Simulation summary

r2SCAN meta-GGA run on Sc2RuLi (space group Fm-3m, no. 225) finished: formation energy = -0.36 eV/atom
rVV10 run on Sc8FeRuCo2 (space group P21212, no. 18), 2:2 superlattice (remark: doubtful: it includes the strain energy of another functional's geometry) finished: formation energy = -0.27 eV/atom